Calculated properties

We ran r2SCAN on tetragonal Ru18Ni2Ti9B8 (P4/mbm) and found that its net magnetization is 0.10 μB/atom.
When YNb2Ru3 (P4/mmm) is calculated with r2SCAN, the net magnetization is 0.00 μB/atom.
When CaMn3N3 (P21/m) is calculated with r2SCAN, the net magnetization is 0.00 μB/atom.
We ran r2SCAN on Ir2CrGa (I4/mmm) and found that its net magnetization is 0.00 μB/atom.
When orthorhombic CoGdSi2 (Cmcm) is calculated with r2SCAN, the net magnetization is 0.00 μB/atom.
We ran r2SCAN on hexagonal V4GeAsN2 (P-6m2) and found that its net magnetization is 0.05 μB/atom.
We ran r2SCAN on tetragonal CoNb2B2 (P4/mbm) and found that its net magnetization is 0.41 μB/atom.
We ran r2SCAN on orthorhombic K2ReF8 (potassium octafluororhenate(VI)) (Pnma) and found that its net magnetization is 0.09 μB/atom.
When monoclinic WAgSr2O6 (C2/m) is calculated with r2SCAN, the net magnetization is 0.00 μB/atom.
We ran r2SCAN on Tl2Mn2TiSe4 (C2/m) and found that its net magnetization is 0.00 μB/atom.
We ran r2SCAN on rhombohedral SnCr3Cu2S8 (R-3m) and found that its net magnetization is 0.00 μB/atom.
We ran r²SCAN+U on tetragonal Ni2TeO6 (P4_2/mnm) and found that its net magnetization is 0.22 μB/atom.
We ran r2SCAN on orthorhombic GaPdZr2 (Amm2) and found that its net magnetization is 0.09 μB/atom.
We ran r²SCAN+U+rVV10 on tetragonal VTl2Cl5F (I4mm) and found that its net magnetization is 0.00 μB/atom.
We ran r2SCAN on monoclinic OsLi3O4 (P2/c) and found that its net magnetization is 0.00 μB/atom.
We ran r²SCAN+U on orthorhombic Mn2O5P (Pnnm) and found that its net magnetization is 0.00 μB/atom.
We ran r²SCAN+rVV10 on triclinic PuRbH2Cl8 (P-1) and found that its net magnetization is 0.25 μB/atom.
When Eu2Pb2O7 pyrochlore is calculated with r2SCAN, the net magnetization is 1.09 μB/atom.
When tetragonal Zn4Pt15Ni (P4/mmm) is calculated with r2SCAN, the net magnetization is 0.00 μB/atom.
When NaSr3RuO6 (R-3c) is calculated with r2SCAN, the net magnetization is 0.00 μB/atom.
When orthorhombic VLaS3 (Pnma) is calculated with r2SCAN, the net magnetization is 0.40 μB/atom.
We ran r2SCAN on Na2Cu5Si4O14 (P-1) and found that its net magnetization is 0.00 μB/atom.
We ran r2SCAN on monoclinic HfMn2Na3S6 (C2/m) and found that its net magnetization is 0.00 μB/atom.
When Ba2InZrO6 (Fm-3m) is calculated with r2SCAN, the net magnetization is 0.10 μB/atom.